Calculated properties

An In atom (neighbours O at 2.12, 2.17, 2.19 and 2.52 Å; nearest metal Zn at 3.09 Å; 2.81 Å from the defect) with the most spin in its sphere at an O vacancy holding one H (charge 0; as H on metal; the missing O was bonded to 1 In, 1 Ga and 2 Zn; nearest metals Ga at 1.9 Å, Zn at 2.0 Å, Zn at 2.3 Å, In at 2.8 Å and Ga at 3.6 Å) in amorphous In-Ga-Zn oxide (In:Ga:Zn = 1:3:6) was studied in HSE06 on r2SCAN geometries (remark: a learned potential made the glass; it may ionize in a larger cell; this form is never the stable one in HSE06), where its s-orbital spin population in the atom's PAW sphere equals 0.217 electrons, its spin-up minus spin-down p occupancy of the atom's PAW sphere equals 0.063 electrons and its d-projected spin population within the atomic PAW sphere equals 0.000 electrons. An O atom (neighbours In at 2.13 Å (which has 5 O), In at 2.13 Å (6 O), In at 2.17 Å (4 O), Zn at 2.21 Å (5 O); 2.9 Å from the defect) at an O vacancy with one H 2.3 Å away (charge 0; as H on metal; the missing O was bonded to 3 In; the metals nearest to the vacant site are In at 1.9 Å, In at 2.1 Å, In at 2.2 Å, In at 2.9 Å and In at 3.3 Å) in amorphous In-Zn-O with In:Zn = 5:1 was studied in LAK on r2SCAN geometries (remark: a learned potential made the glass; it may ionize in a larger cell; this form is never the stable one in HSE06), where its s-orbital spin population in the atom's PAW sphere equals 0.005 electrons and its spin-up minus spin-down p occupancy of the atom's PAW sphere equals 0.046 electrons.